Calculated properties

| compound | symmetry | method | result |
|---|---|---|---|
| MgHg₂CdSe₄ (001) surface | I4̄2m | r²SCAN+rVV10 | surface energy 0.3 J m-2 |
| chalcopyrite BeGeAs₂ | - | Boltzmann equation in r²SCAN | ratio of largest to smallest principal lattice thermal conductivity at 300 K from the phonon Boltzmann equation at the r²SCAN level 1.02; κ_lat along the lowest-conductivity axis (T = 300 K, BTE, r²SCAN) 45.25 W/m-K; mode-averaged phonon linewidth normalized by frequency at 300 K with the r2SCAN meta-GGA 0.2 %; κ_l,avg (300 K, phonon BTE, r2SCAN) 45.99 W/m-K |